DFT results

We ran PET-MAD-S 1.6 (machine-learned potential) on WC-type TeZr (ε_[1-100] = -1.5%, uniaxial) and found that its energy relative to the unstrained cell is 1.566 meV/atom and its uniaxial stress, positive in tension is -1.446 GPa.
When CrFePt6 (space group No. 123) ((110) plane strained biaxially by +1.6%) is calculated with MACE-MPA-0 (machine-learned potential), the energy relative to the unstrained cell is 6.965 meV/atom and the mean in-plane stress, positive in tension is 4.430 GPa.
When BiFSrZn (space group No. 129) ((001) plane strained biaxially by +1.5%) is calculated with N12, the energy relative to the unstrained cell is 2.212 meV/atom and the mean in-plane stress, positive in tension is 1.169 GPa.
When 21H-SiC (space group P3m1) (-1.5% biaxial strain in the (0001) plane) is calculated with r2SCAN, the energy relative to the unstrained cell is 9.373 meV/atom and the mean in-plane stress, positive in tension is -9.972 GPa.
When LaPtSbO6 (space group P312) (-0.8% biaxial strain in the (10-10) plane) is calculated with r2SCAN, the energy relative to the unstrained cell is 1.244 meV/atom and the mean in-plane stress, positive in tension is -1.568 GPa.
When FeNi4Pt4 (space group No. 139) ([100] axis strained by -2.4%, remaining dimensions unchanged) is calculated with MACE-MPA-0 (machine-learned potential), the energy relative to the unstrained cell is 8.977 meV/atom and the uniaxial stress, positive in tension is -9.430 GPa.
When Pb6CdS7 (space group I4/mmm) (-1% biaxial strain in the (001) plane) is calculated with PET-OMAD-S (machine-learned potential), the energy relative to the unstrained cell is 2.212 meV/atom and the mean in-plane stress, positive in tension is -1.454 GPa.
When cubic BaFeO3 ([001] axis strained by +2.4%, remaining dimensions unchanged) is calculated with MACE-MPA-0 (machine-learned potential), the energy relative to the unstrained cell is 4.204 meV/atom and the uniaxial stress, positive in tension is 4.105 GPa.
When Fe2Ni3Pt2 (space group No. 65) (ε_[100] = -0.5%, uniaxial) is calculated with PET-OMat-S (machine-learned potential), the energy relative to the unstrained cell is 0.232 meV/atom and the uniaxial stress, positive in tension is -1.154 GPa.
When Ag2O4Sc (space group No. 88) ((001) plane strained biaxially by +1%) is calculated with PBEsol, the energy relative to the unstrained cell is 1.654 meV/atom and the mean in-plane stress, positive in tension is 2.603 GPa.
We ran PBEsol on a sheet of SnInBiTe4 (+3% uniaxial strain along a shortest lattice vector) and found that its energy relative to the unstrained cell is 2.803 meV/atom and its uniaxial stress, positive in tension is 1.477 N/m.
When GaPd5Zr (space group No. 123) (ε_[001] = -2%, uniaxial) is calculated with PET-OMat-S (machine-learned potential), the energy relative to the unstrained cell is 2.472 meV/atom and the uniaxial stress, positive in tension is -2.400 GPa.
We ran PBEsol on CdSe4TeZn4 (space group No. 160) ((0001) plane strained biaxially by +2%) and found that its energy relative to the unstrained cell is 5.885 meV/atom and its mean in-plane stress, positive in tension is 2.000 GPa.
When SrSnO3 (space group Imma) (-1% biaxial strain in the (100) plane) is calculated with SevenNet-l3i5 (machine-learned potential), the energy relative to the unstrained cell is 2.625 meV/atom and the mean in-plane stress, positive in tension is -3.100 GPa.
When Pb3Mg3SSe5 (space group P3m1) (+1.5% shear strain between [0001] and [1-100]) is calculated with r2SCAN, the energy relative to the unstrained cell is 0.705 meV/atom and the shear stress is 0.619 GPa.
When CuGePS (space group No. 160) (+1.5% [0001]/[1-100] shear strain) is calculated with PET-OMAD-S (machine-learned potential), the energy relative to the unstrained cell is 0.453 meV/atom and the shear stress is 0.515 GPa.